According to GGA-PBEsol, RuCu4Au4 (space group I4/mmm, #139) has a total magnetic moment per atom of 0.1 μ_B/atom.
At the HSE level, FePd4Co4 (space group C2/m, #12) shows a total magnetic moment per atom of 1.4 μ_B/atom.
At the PBEsol+SOC level, U2CoS5 (space group C2/c, #15) (biaxially strained by +4.5% in the (001) plane) shows a total magnetic moment per atom of 0.5 μ_B/atom.
At the GGA-PBEsol level, CeCoSi (space group P4/nmm) shows a total magnetic moment per atom of 0.4 μ_B/atom.
According to r²SCAN, HfZrVTe6 (space group Cm, #8) (FM ordering) has a total magnetic moment per atom of 0.2 μ_B/atom.
At the r²SCAN level, Au2CoSn (space group F-43m, #216) shows a total magnetic moment per atom of 0.5 μ_B/atom.
According to LDA, Sr2Cr2O5 (space group Pmmm) (spins alternating (001) planes) (remark: doubtful) has a total magnetic moment per atom of 0.1 μ_B/atom.
At the optB88-vdW level, CoZr4N5 (space group I4/m, #87) (remark: not the ground state) shows a total magnetic moment per atom of 0.2 μ_B/atom.